{"formula": "amorphous InGaZnO4", "case": "In atom (bonded to 5 O; 3.13 Å from the defect) at an O vacancy holding one H (charge +1; as H on metal; the missing O was bonded to 3 In; nearest metals In at 2.0 Å, In at 2.1 Å, In at 2.3 Å, Zn at 3.1 Å and In at 3.1 Å)", "xc": "LAK on r2SCAN geometries", "remark": "such values missed their lab check, which had only other elements; a learned potential made the glass", "¹¹⁵In nuclear quadrupole coupling constant (C_Q) [MHz]": 199}